- Ni10SiGe (P-1): PBEsol average distance from Ge to its 12 nearest neighbors 2.475 Å